Calculated properties

At the r²SCAN level, La6Sn2Ge (Amm2) shows a D(E$_{F}$) with spin-orbit interaction of 0.69 per eV per atom.

According to r²SCAN, tetragonal nickel platinum tin silicide (Ni$_{2}$Pt$_{2}$SnSi) (P4mm) has a D(E$_{F}$) with spin-orbit interaction of 0.23 per eV per atom.

At the r2SCAN+U level, orthorhombic barium plutonium titanium oxide (BaPuTi$_{2}$O$_{6}$) (Pmmm) shows a D(E$_{F}$) with spin-orbit interaction of 0.31 per eV per atom.

According to r2SCAN+rVV10, monoclinic lanthanum silver telluride (La$_{4}$AgTe$_{3}$) (P2/c) has a D(E$_{F}$) with spin-orbit interaction of 0.82 per eV per atom.

According to r²SCAN, hexagonal niobium silver tin carbide (Nb$_{4}$AgSnC$_{2}$) (P-6m2) has a D(E$_{F}$) with spin-orbit interaction of 0.54 per eV per atom.

At the r²SCAN level, Hf2ZrAgN (P4/mmm) shows a D(E$_{F}$) with spin-orbit interaction of 0.44 per eV per atom.

At the r²SCAN level, LaAuZn2Si (Imm2) shows a D(E$_{F}$) with spin-orbit interaction of 0.34 per eV per atom.

According to r²SCAN, orthorhombic titanium antimonide (Ti$_{2}$Sb) (Pnma) has a D(E$_{F}$) with spin-orbit interaction of 0.74 per eV per atom.